Simulation summary

Formula	Space group	Case	Method	Remark	Energy relative to the P-4m2 ordering [meV atom⁻¹]
ordered Cd0.5Zn0.5S	P-4m2	P222 order	MACE-MPA-0 (machine-learned potential)	-	0.000
ordered GaP0.5As0.5	Ima2	-	WC	doubtful: it includes the strain energy of another functional's geometry	0.753
ordered Mg0.5Zn0.5O	R3m	-	MACE-MPA-0 (machine-learned potential)	-	2.722
ordered Al0.5Ga0.5P	F-43m	-	GGA-PBE	-	-0.673
ordered In0.5Ga0.5Sb	F-43m	-	r²SCAN0	doubtful: it includes the strain energy of another functional's geometry	9.896
TiSi3O8	I-42d	I-4 order	HSE	doubtful: it includes the strain energy of another functional's geometry	-13.58
ordered Hf0.25Zr0.75O2	I-42m	-	GGA-PBE	doubtful: it includes the strain energy of another functional's geometry	0.535
ordered AlAs0.5Sb0.5	Ima2	-	RPBE	doubtful: it includes the strain energy of another functional's geometry	2.799
Zn2SSe	F-43m	-	PET-MAD-S 1.6 (machine-learned potential)	-	2.665
CuPt-ordered In2SbAs	R3m	-	GGA-PBE	doubtful: it includes the strain energy of another functional's geometry	3.058
Ca6As2Cl3Br3	Pmmm	-	PBE0	doubtful: it includes the strain energy of another functional's geometry	2.628
ordered In0.5Al0.5P	F-43m	-	r²SCAN+D3(BJ)	-	15.41